Calculated properties

Sr₂SnO₂SeS (No. 8), -1% biaxial strain in the (100) plane by r2SCAN meta-GGA => static dielectric constant 16